Within LDA, Sc2CoGa in Fm-3m (remark: not the ground state) is found to have a density of states within about 0.2 eV of the Fermi energy of 0.643 states/eV per atom and a Fermi velocity averaged over the Fermi surface of 4.236 10⁵ m/s.